Simulation summary

## barium yttrium oxide (#62), (001) face
DFT-r2SCAN results
valence band maximum below the vacuum level: 4.89 eV